1. Mg2CrNb2O8 (C2/c): r²SCAN+U m_e* (DOS) 8.2 m₀, effective DOS N_c (T = 300 K) 5.9e+20 cm⁻³, spacing of the two lowest conduction bands in the spin channel of the CBM 0.22 eV, hole mass 15 m₀, hole DOS effective mass 9.0 m₀, effective density of states at the valence band edge at 300 K 6.7e+20 cm⁻³
2. Ba3CaBi6Se13 (No. 11): r²SCAN+rVV10 occupied Se 4p band center relative to the valence band maximum -2.08 eV
3. AlAsTe (P213): r2SCAN shortest Al–As distance 2.57 angstrom, shortest As–Te distance 2.59 angstrom
4. Sc3S4 (C2/m): r2SCAN absorption cross section per unit volume of a small sphere in water from 400 to 700 nm 3.2 μm²/μm³, absorption cross section per unit volume of a small sphere in water from 700 to 1350 nm 19 μm²/μm³
5. CaMg(SO4)2 (No. 164): r2SCAN m_e* (DOS) 0.73 m₀, effective DOS N_c (T = 300 K) 1.6e+19 cm⁻³, energy of the next conduction band above the lowest one 0.35 eV, hole mass 2.7 m₀, hole DOS effective mass 4.4 m₀, effective density of states at the valence band edge at 300 K 2.3e+20 cm⁻³
6. Sr2LaWO6 (No. 12): r²SCAN+U absolute value of the spin moment μ_S at the W site (SOC included) 0.42 Bohr magnetons
7. Ni2MnSi (Fm-3m): r2SCAN unscreened plasma energy of the conduction electrons 6.42 eV, lowest-energy plasmon 17.73 eV, solar-weighted absorptance of an optically thick sample 44 %, VLT (10 nm film) 34 %, average imaginary part of the interband relative permittivity (800–2500 nm) 9.9
8. NaH2PO2 (No. 12): r²SCAN+rVV10 shifted to the HSE06 gap refractive index n_b at 589 nm 1.46, refractive index at 589 nm nearly normal to the ab plane 1.49, n(589 nm) at 3° from the a axis 1.51
9. SbAsTe3 (Pnma): r²SCAN+rVV10 heat of formation -0.1 eV per atom
10. La3ZnSi3 (Imm2): r2SCAN plasma frequency 1.74 eV, √⟨v_F²⟩ 2.51 ×10⁵ m/s, product of electrical resistivity ρ and carrier mean free path λ 44.2 ×10⁻¹⁶ Ω m², minimum unscreened plasma frequency 0.61 eV, largest principal value of ω_p 2.69 eV, ρ_0λ along the best axis 19.5 ×10⁻¹⁶ Ω m²
11. NiTeSe2 (No. 166): r2SCAN average spin moment m_s per Ni site including the moments it induces 0.82 Bohr magnetons
12. Cd2AuPuO6 (No. 12): r2SCAN effective electron mass at 17° to the a direction 1.5 m₀, effective electron mass in the b direction 2.1 m₀, electron effective mass at 17° from c* 7.4 m₀